Computed values

Formula & Space group & Case & experiment & Theory & Remark & Result \\
\hline
CrN2 & P63/mmc & - & - & r2SCAN & - & volume 8 Å^3/atom \\
KAlAs2S5 & P1 & (-111) surface & - & r2SCAN & - & surface formation energy 0.3 J m⁻² \\
Bi2S & P-3m1 & - & - & r²SCAN+rVV10 & - & shear modulus 17 GPa; Young's modulus of elasticity 45 GPa \\
KAlSi2P4 & I-4m2 & - & - & r2SCAN & - & density ρ 2.42 g/cm^3; cohesive energy of the solid 3.80 eV atom⁻¹; N(E_F) 0.213 per eV per atom \\
Rb4Hf2B7N7F12 & P1 & - & - & r2SCAN & - & ΔH_f -2.6 eV atom⁻¹ \\
Sc4Ir3Sn (112) surface & P4/mmm & - & - & RPBE & on (112), next to Ir and Sc & E_a(N2(g) dissociative adsorption, RPBE) 0.70 eV; DFT-RPBE N2 dissociation barrier relative to the adsorbed molecule 0.96 eV; N2 dissociation TS energy (RPBE) 0.70 eV; RPBE energy of N2 fragments coadsorbed on neighboring sites -0.95 eV \\
Pb2Lu17Ta5O42 & P1 & - & - & HSEsol & - & total magnetic moment per atom 0.0 Bohr magnetons per atom \\
Mg3V2O8 & Cmce & - & optical gap 3.85 eV (fundamental absorption boundary, optical absorption), density 3.473 g/cm³ (orthorhombic, calculated from unit cell, X-ray) & HSE06 & - & calculated E_g (direct) 5.11 eV; density ρ 3.51 g/cm^3; decomposition energy ΔE_d (compound minus competing phases) -21 meV atom⁻¹ \\